1. monoclinic RbMg₂In₂Cl₇ (C2/m): r2SCAN+rVV10 modulus of the magnesium nuclear quadrupole coupling e²Qq/h 1.44 MHz, highest-frequency Mg NQR line 0.433 MHz, electric field gradient V_zz at In -3.10 ×10²¹ V/m², electric field gradient asymmetry η at the indium nucleus 0.79, modulus of the indium nuclear quadrupole coupling e²Qq/h 57.9 MHz, highest-frequency In NQR line 9.13 MHz
2. hexagonal HfZrPd₄Al₂ (P6̄m2): DFT-r2SCAN modulus of the zirconium nuclear quadrupole coupling e²Qq/h 32.3 MHz, highest-frequency Zr NQR line 9.68 MHz, electric field gradient V_zz at Al 3.95 ×10²¹ V/m², electric field gradient asymmetry η at the aluminum nucleus 0.00, modulus of the aluminum nuclear quadrupole coupling e²Qq/h 14.0 MHz, highest-frequency Al NQR line 4.20 MHz
3. triclinic C₂₀H₂₂Mo₂N₂O₈ (P1̄): r2SCAN+rVV10 modulus of the molybdenum nuclear quadrupole coupling e²Qq/h 2.94 MHz, highest-frequency Mo NQR line 0.863 MHz
4. BaGdCuTe3 (Cmcm): r2SCAN+rVV10 modulus of the gadolinium nuclear quadrupole coupling e²Qq/h 54.2 MHz, highest-frequency Gd NQR line 27.8 MHz, electric field gradient V_zz at Cu -0.67 ×10²¹ V/m², electric field gradient asymmetry η at the copper nucleus 0.65, modulus of the copper nuclear quadrupole coupling e²Qq/h 3.59 MHz, highest-frequency Cu NQR line 1.92 MHz